Simulation summary

Crystal; Case; Functional; Shortest Rh–O bond length, q = +5 [Å]; Rh dopant offset from the lattice site at q = +5 [Å]; Shortest Rh–O bond length, q = +3 [Å]; Rh dopant offset from the lattice site at q = +3 [Å]; Shortest Rh–O bond length, q = +1 [Å]; Rh dopant offset from the lattice site at q = +1 [Å]
m-ZrO2; rhodium-for-zirconium substitution (Rh_Zr); DD-RSH-CAM; 1.84; 0.33; 1.85; 0.44; 1.92; 0.33